{"formula": "gas-phase reaction Al(Me-amd)(CH3)2 → Al(CH3)3 + CH3NCNCH3", "case": "Me-amd: N,N'-dimethylacetamidinate", "xc": "transition-state theory on ωB97M(2)//PBE0-D3(BJ) with Lindemann falloff", "remark": "the same calculation in ωB97M-V missed its lab check on main-group rates; the saddle lies below the separated products; a bond opens before this saddle, over an unknown barrier", "log10 of an upper bound on the rate constant in s⁻¹ at 300 °C, in 100 Pa of N₂": -9.6}
{"formula": "gas-phase reaction CH3CH(CH3)CH2CH(CH3)CH3 → CH3CH(CH2)CH3 + CH3CHCH3", "xc": "a collision-limit estimate on ωB97M-V//PBE0-D3(BJ) with Lindemann falloff", "remark": "not checked against measurements", "log10 of an upper bound on the rate constant in s⁻¹ at 300 °C, in 100 Pa of N₂": -11.6}
{"formula": "gas-phase reaction RhF4 → RhF3 + F", "xc": "a collision-limit estimate on ωB97M(2)//PBE0-D3(BJ) with Lindemann falloff", "remark": "not checked against measurements", "log10 of an upper bound on the rate constant in s⁻¹ at 300 °C, in 100 Pa of N₂": -9.4}
{"formula": "gas-phase reaction Al(dmap)Cl2 → Al(dmap)Cl + Cl", "case": "dmap: 1-dimethylamino-2-propoxide", "xc": "a collision-limit estimate on ωB97M-V//PBE0-D3(BJ) with Lindemann falloff", "remark": "not checked against measurements", "log10 of an upper bound on the rate constant in s⁻¹ at 300 °C, in 100 Pa of N₂": -31.9}